Calculated properties

AgMg₂GaTe₄ [I4̄, no. 82]
functional: DFT (r2SCAN)
clamped-ion permittivity ε∞ computed with the r2SCAN functional: 6.71

LaNiAg [Cmcm, no. 63]
functional: DFT-PBEsol
E_f: -0.28 eV per atom